compound & symmetry & functional & total magnetic moment per atom [μB per atom] \\
\hline
YNbCo4Sn2 & P4/mmm & r2SCAN & 0.5 \\
Sc₄Lu₃TlO₁₂ & #6 & HSE06 & 0.0 \\